RPBE gives Ni at the Σ3 (112)[1-10] symmetric tilt grain boundary in fcc Rh (one solute atom per 0.71 nm²) (remark: the same calculation in r2SCAN missed its lab check) a segregation energy from a substitutional site in bulk Rh (negative if bound) (most stable site) of -0.14 eV.

PBEsol gives Mg at the coincidence interface of Rh(111) with β-Si3N4(0001) (one solute atom per 1.56 nm², matched at 25:3 surface cells, rotated by 30°, Si3N4 strained by 2% and 2%) (remark: not checked against measurements; an idealized interface, with no sites tried inside the Si3N4) a segregation energy from a substitutional site in bulk Rh (negative if bound) (most stable site) of -0.97 eV.

RPBE predicts that Cu at the coincidence interface of Rh(111) with N-terminated wurtzite AlN(000-1) (one solute atom per 0.75 nm², matched at 4:3 surface cells, rotated by 30°, AlN strained by -0.1% and -0.1%) (remark: not checked against measurements; an idealized interface, with no sites tried inside the AlN) has a segregation energy from a substitutional site in bulk Rh (negative if bound) (most stable site) of -0.50 eV.

RPBE gives titanium at the coherent heterophase boundary joining the (111) plane of rhodium to the (0001) plane of ruthenium (0.75 nm² of interface per solute atom, supercell with 1:1 surface cells, rotation angle 0°, in-plane strains in Ru of -0.6% and -0.6%) (remark: not checked against measurements; an idealized interface, with no sites tried inside the Ru) a segregation energy from a substitutional site in bulk Rh (negative if bound) (most stable site) of 0.12 eV.

r2SCAN gives Cr at the coincidence interface of Rh(111) with O-terminated α-quartz SiO2(0001) (one solute atom per 0.81 nm², matched at 13:4 surface cells, rotated by 13.9°, SiO2 strained by -1.5% and -1.5%) (remark: not checked against measurements; an idealized interface, with no sites tried inside the SiO2) a segregation energy from a substitutional site in bulk Rh (negative if bound) (most stable site) of -2.22 eV.

r2SCAN predicts that Si at the coincidence boundary between Rh (111) and Ti (0001) (substitution at the most compressed Rh site, one solute atom every 1.00 nm², surface cells coinciding 16:13, rotation angle 13.9°, Ti strained 1.6%/1.6%) (remark: not checked against measurements; an idealized interface, with no sites tried inside the Ti; a lower structure may exist) has a segregation energy from a substitutional site in bulk Rh (negative if bound) of 0.08 eV.